Crystal	Space group	Theory	Interband ε2 (3 eV)	Interband ε2 (5 eV)
LaCeVN4	Cmcm, orthorhombic	DFT (r2SCAN)	11	6.7